formula & system & theory & remark & result \\
\hline
bare Ru(0001) & reaction AlMe3 → AlMe2* + Me* (AlMe3 = trimethylaluminium) at a full inhibitor layer of butanethiol (bound by BuSH → C4H9S* + ½ H2; 5.7 per nm²), less one molecule per cell,, 1.57 nm² cell, gas at 10 Pa & transition-state theory on r²SCAN+rVV10 & not checked against measurements; from a constrained structure, not a true saddle; the product can fall back, so it assumes a further step that takes 1 s; the top may be a constrained point on the way into the layer; with estimated vibrations & log10 of the site-normalized net reaction rate in s⁻¹ at 150 °C, with competing channels neglected -0.2; log10 of the site-normalized net reaction rate in s⁻¹ at 250 °C, with competing channels neglected -2.9; log10 of the site-normalized net reaction rate in s⁻¹ at 350 °C, with competing channels neglected -4.7 \\
amorphous HfO2 with 6.7 OH per nm² & reaction O-H* + HfCpCl3 → O-Hf(C5H5)Cl2* + HCl (HfCpCl3 = trichloro(cyclopentadienyl)hafnium) at a full inhibitor layer of bis(dimethylamino)dimethylsilane (bound by SiMe2(NMe2)2 + H* → SiC4H12N* + C2H7N; 1.7 per nm²), 1.19 nm² cell, gas at 10 Pa & transition-state theory on optB88-vdW//r²SCAN+rVV10 & not checked against measurements; from a constrained structure, not a true saddle; one patch of a glass that a learned potential made; with estimated vibrations & log10 of the site-normalized net reaction rate in s⁻¹ at 150 °C, with competing channels neglected -6.4; log10 of the site-normalized net reaction rate in s⁻¹ at 250 °C, with competing channels neglected -5.1; log10 of the site-normalized net reaction rate in s⁻¹ at 350 °C, with competing channels neglected -4.2 \\
a-SiO$_{2}$ slab with 4.1 surface OH per nm² & reaction O-H* + Mo(cht)(CO)3 → O-Mo(CO)3(cht·H)* (Mo(cht)(CO)3 = tricarbonyl(cycloheptatriene)molybdenum) at a full inhibitor layer of (dimethylamino)trimethylsilane (bound by SiMe3(NMe2) + H* → SiC3H9* + C2H7N; 2.8 per nm²), cell footprint 1.45 nm², gas pressure set to 10 Pa & transition-state theory on optB88-vdW//r²SCAN+rVV10 & not checked against measurements; an upper limit; from a constrained structure, not a true saddle; one patch of a glass that a learned potential made; the final products' energy is unknown; the slab has a lower form; the true top may be higher; with estimated vibrations & log10 of the site-normalized net reaction rate in s⁻¹ at 150 °C, with competing channels neglected -19.3; log10 of the site-normalized net reaction rate in s⁻¹ at 250 °C, with competing channels neglected -15.9; log10 of the site-normalized net reaction rate in s⁻¹ at 350 °C, with competing channels neglected -13.6 \\
a-Si$_{3}$N$_{4}$ with 4.3 NH$_{2}$/nm² and 4.3 NH/nm² & reaction N-H* + HfCl4 → N-HfCl3* + HCl at a full inhibitor layer of 1,2,4-triazole (bound by triazole + NH2* → C2H2N3* + NH3; 3.4 per nm²), cell footprint 1.16 nm², gas pressure set to 10 Pa & transition-state theory on ωB97M-V//r²SCAN+rVV10 & not checked against measurements; its edge-sharing tetrahedra may be unusually reactive; one patch of a glass that a learned potential made; the slab has a lower form; with estimated vibrations & log10 of the site-normalized net reaction rate in s⁻¹ at 150 °C, with competing channels neglected -11.6; log10 of the site-normalized net reaction rate in s⁻¹ at 250 °C, with competing channels neglected -6.9; log10 of the site-normalized net reaction rate in s⁻¹ at 350 °C, with competing channels neglected -3.8 \\
pristine (100) surface of TiN & reaction SiH3(nBu) → SiH2(nBu)* + H* (SiH3(nBu) = butylsilane), cell footprint 1.16 nm², gas pressure set to 10 Pa & transition-state theory on optB88-vdW//r²SCAN+rVV10 & r2SCAN+rVV10 missed its lab check on sticking probabilities; assumes that the H is carried off & log10 of the site-normalized net reaction rate in s⁻¹ at 150 °C, with competing channels neglected 0.4; log10 of the site-normalized net reaction rate in s⁻¹ at 250 °C, with competing channels neglected 0.1; log10 of the site-normalized net reaction rate in s⁻¹ at 350 °C, with competing channels neglected 0.0; log10 of the site-normalized net reaction rate in s⁻¹ at 450 °C, with competing channels neglected -0.1 \\
bare W(110) & reaction [C4H7O]* + HfCp2Me2 → Me* + [C4H7O]Hf(C5H5)2Me* (HfCp2Me2 = bis(cyclopentadienyl)dimethylhafnium) at a full inhibitor layer of butanal (bound by butanal → C4H7O* + ½ H2; 4.0 per nm²), less one molecule per cell,, 1.48 nm² cell, gas at 10 Pa & transition-state theory on r²SCAN+rVV10 & not checked against measurements; the product can fall back, so it assumes a further step that takes 1 s; with estimated vibrations & log10 of the site-normalized net reaction rate in s⁻¹ at 150 °C, with competing channels neglected -4.5; log10 of the site-normalized net reaction rate in s⁻¹ at 250 °C, with competing channels neglected -4.3; log10 of the site-normalized net reaction rate in s⁻¹ at 350 °C, with competing channels neglected -4.7 \\
a-Al$_{2}$O$_{3}$ slab with 7.2 surface OH per nm² & reaction butanal → C4H7O* + H* (as an enolate), cell footprint 1.11 nm², gas pressure set to 10 Pa & transition-state theory on HSE06-D3(BJ)//r²SCAN+rVV10 & r2SCAN+rVV10 missed its lab check on sticking probabilities; a by-product's leaving isn't counted; includes a surface proton's move; one patch of a glass that a learned potential made; the product can fall back, so it assumes a further step that takes 1 s; the slab has a lower form; with estimated vibrations & log10 of the site-normalized net reaction rate in s⁻¹ at 150 °C, with competing channels neglected -10.3; log10 of the site-normalized net reaction rate in s⁻¹ at 250 °C, with competing channels neglected -11.2; log10 of the site-normalized net reaction rate in s⁻¹ at 350 °C, with competing channels neglected -11.7; log10 of the site-normalized net reaction rate in s⁻¹ at 450 °C, with competing channels neglected -12.2 \\
pristine Cu(111) & reaction nPrCOOH → C4H7O2* + H* (by C-H scission; nPrCOOH = butanoic acid), cell footprint 0.88 nm², gas pressure set to 10 Pa & transition-state theory on r²SCAN+rVV10 & this method missed its lab check on sticking probabilities; assumes that the H is carried off; with estimated vibrations & log10 of the site-normalized net reaction rate in s⁻¹ at 150 °C, with competing channels neglected -4.1; log10 of the site-normalized net reaction rate in s⁻¹ at 250 °C, with competing channels neglected -3.3; log10 of the site-normalized net reaction rate in s⁻¹ at 350 °C, with competing channels neglected -2.7; log10 of the site-normalized net reaction rate in s⁻¹ at 450 °C, with competing channels neglected -2.3 \\
pristine Mo(110) & reaction PhSH → S* + C6H5* + H* (in which further bonds part too; PhSH = benzenethiol), cell footprint 1.12 nm², gas pressure set to 10 Pa & transition-state theory on rev-vdW-DF2//r²SCAN+rVV10 & this method missed its lab check on sticking probabilities; other bonds change too; with estimated vibrations & log10 of the site-normalized net reaction rate in s⁻¹ at 150 °C, with competing channels neglected 4.4; log10 of the site-normalized net reaction rate in s⁻¹ at 250 °C, with competing channels neglected 4.3; log10 of the site-normalized net reaction rate in s⁻¹ at 350 °C, with competing channels neglected 4.3; log10 of the site-normalized net reaction rate in s⁻¹ at 450 °C, with competing channels neglected 4.3 \\